Calculated properties

When a neutral Si vacancy defect in pyrochlore-type scandium disilicate (silicon chemical potential at its upper limit) is calculated with r2SCAN, the ΔE_f is 13.89 eV.
When the 197Au Mössbauer spectrum of CsAu2AsS4 (space group I222) is calculated with r2SCAN+rVV10, the Mössbauer quadrupole splitting of gold is -5.22 mm/s, the V_zz(Au) is -48.7 ×10²¹ V/m² and the EFG asymmetry (Au) is 0.25.
We ran r2SCAN with HSE06 band edges on an O atom occupying a N lattice site in Mg2ZnN2 (space group I4/mmm, #139) (in equilibrium with the host's decomposition products) (remark: further charges may be stable) and found that its defect formation energy at the valence band maximum (q = +1) is -0.11 eV.
We ran r2SCAN+SOC on FePdPt14 (space group Amm2) and found that its anisotropy constant K is 1.02 MJ/m³, its E_MAE is 1.5 meV per magnetic atom, its μ₀H_a is 6.8 T, its dimensionless magnetic hardness (κ) is 3.00 and its theoretical maximum energy product is 28 kJ/m³.
When FeNiGa (space group P3m1, #156) is calculated with r2SCAN+SOC, the anisotropy constant K is -0.068 MJ/m³ and the E_MAE is -0.010 meV per magnetic atom.
We ran r2SCAN+SOC on Fe2Ni6Ge (space group C2/m) and found that its anisotropy constant K is 0.26 MJ/m³, its E_MAE is 0.020 meV per magnetic atom, its μ₀H_a is 0.58 T, its dimensionless magnetic hardness (κ) is 0.51 and its theoretical maximum energy product is 248 kJ/m³.
When an O vacancy defect in wadsleyite (magnesium orthosilicate) (space group Imma, #74) (Wyckoff 4e, fractional coordinates (0, 0.25, 0.78), defect formation energy minimized over allowed chemical potentials) is calculated with r2SCAN with HSE06 band edges (remark: further charges may be stable), the defect formation energy at mid-gap is 1.79 eV.
When Rb2LiVO4 (space group Cmc21, #36) (at 300 kelvin) is calculated with r2SCAN, the % of heat-carrying phonon scattering from 4ph processes is 14 and the percentage of lattice thermal conductivity from wave-like tunnelling is 27.
We ran r2SCAN on SrCa2AuN (space group P4/mmm) and found that its V_zz(Au) is -14.1 ×10²¹ V/m², its EFG asymmetry (Au) is 0.00, its magnitude of the Au quadrupole coupling constant is 186 MHz and its max. NQR freq. (Au) is 93.1 MHz.
When Ca2OsIO6 (space group C2/m) is calculated with r2SCAN, the V_zz(Os) is -32.4 ×10²¹ V/m² and the EFG asymmetry (Os) is 0.21.
We ran r2SCAN on PdAuAl2 (space group P4/mmm, #123) and found that its magnitude of the Au quadrupole coupling constant is 67.3 MHz and its max. NQR freq. (Au) is 33.6 MHz.
When the 193Ir Mössbauer spectrum of CuIrS4 (space group P21/c, #14) is calculated with r2SCAN, the Mössbauer quadrupole splitting of iridium is -0.95 mm/s, the V_zz(Ir) is -5.53 ×10²¹ V/m² and the EFG asymmetry (Ir) is 0.85.
When LuFeC2 (space group Amm2, #38) is calculated with r2SCAN+SOC, the lutetium orbital moment m_orb for S ∥ a is -0.009 μB, the iron orbital moment m_orb for S ∥ a is 0.043 μB and the orbital magnetic moment of lutetium with spins along c is -0.011 μB.
When Ba2PoO4 (space group I4/mmm) is calculated with r2SCAN shifted to the HSE06 gap, the absorption threshold for vertical transitions at α = 10 μm⁻¹ is 2.43 eV.
When an Al atom occupying a Si lattice site in high-temperature clinoenstatite (magnesium metasilicate) (in the growth limit that most favours this defect) is calculated with r2SCAN with HSE06 band edges, the defect formation energy at mid-gap is 0.60 eV.
We ran HSE06 on BaNiNpS3 (space group Cmcm) and found that its computed band-gap energy is 0.26 eV.